First-principles data

crystal	case	functional	remark	reacting H–N bond distance at the saddle point [Å]	reacting Zr–O bond distance at the saddle point [Å]	reacting O–H bond distance at the saddle point [Å]	reacting Zr–N bond distance at the saddle point [Å]
amorphous HfO₂ film surface with an areal OH density of 6.7/nm²	reaction O-H* + ZrCp(NMe2)3 → O-Zr(C5H5)(NMe2)2* + HNMe2 (ZrCp(NMe2)3 = (cyclopentadienyl)tris(dimethylamido)zirconium) at a full inhibitor layer of (dimethylamino)trimethylsilane (bound by SiMe3(NMe2) + H* → SiC3H9* + C2H7N; 2.5 per nm²), simulation cell cross-section 1.19 nm²	r²SCAN+rVV10	a surface atom is drawn up, over an unknown barrier; an unconfirmed saddle; one patch of a glass that a learned potential made	1.51	2.37	1.06	2.24